rev-vdW-DF2 gives InB₃Sb₂As₂ (Cm) (remark: doubtful: it includes the strain energy of another functional's geometry) a formation energy of 0.40 eV per atom.
PET-OMAD-S (machine-learned potential) gives AlNb (Cmmm) a formation energy of -0.27 eV per atom.
RPA@r²SCAN gives NiIr₂ (Immm) a formation energy of 0.00 eV per atom.
LAK predicts that InAl4P4Sb (R3m) (remark: doubtful: it includes the strain energy of another functional's geometry) has a formation energy of -0.54 eV per atom.
vdW-DF-C09 predicts that Ga₂Ir₃Zr₂ (R-3m) (remark: doubtful: it includes the strain energy of another functional's geometry) has a formation energy of -0.66 eV per atom.
MACE-MPA-0 (machine-learned potential) gives BaCuAlSi2 (I-4m2) a formation energy of -0.29 eV per atom.
SG4 gives Mg₃Sr₃CaBa₅ (Cmm2) a formation energy of -0.02 eV per atom.
mBEEF gives AgPt₂Nb (P4/mmm) a formation energy of -0.37 eV per atom.
DFT (r2SCAN) predicts that MgLiAs (F-43m) has a formation energy of -0.91 eV per atom.
MACE-MPA-0 (machine-learned potential) predicts that Pt₃Nb₂Ta (P4/mmm) has a formation energy of -0.66 eV per atom.
PET-OMAD-S (machine-learned potential) predicts that AuPt₃Mg₄Sb₄ (P-43m) has a formation energy of -0.64 eV per atom.
SCAN+rVV10 predicts that AlZrHf₂ (P4/mmm) has a formation energy of -0.28 eV per atom.